{"formula": "ordered Sn0.3Si0.7", "sg": "R3m", "case": "-1% biaxial strain parallel to (0001)", "xc": "DFT-PBE", "density of states within about 0.2 eV of the Fermi level [states/eV per atom]": 0.056}
{"formula": "IrCoNiAl", "sg": "F-43m", "xc": "RPBE", "density of states within about 0.2 eV of the Fermi level [states/eV per atom]": 0.750, "mean Fermi velocity [10⁵ m/s]": 2.609, "spin polarisation near the Fermi level [%]": -55.69, "largest spin moment on one atom [μB]": 1.402}
{"formula": "MnFeTe2", "sg": "P-3m1", "case": "+1% uniaxial strain along [0001]", "xc": "DFT-PBE", "remark": "doubtful", "density of states within about 0.2 eV of the Fermi level [states/eV per atom]": 0.467, "spin polarisation near the Fermi level [%]": 37.28}
{"formula": "ordered Ta0.5Nb0.5Se4", "sg": "P422", "case": "+2.4% biaxial strain parallel to (001)", "xc": "DFT-PBE", "density of states within about 0.2 eV of the Fermi level [states/eV per atom]": 0.280, "energy relative to the unstrained cell [meV/atom]": 9.376, "mean in-plane stress, positive in tension [GPa]": 2.594}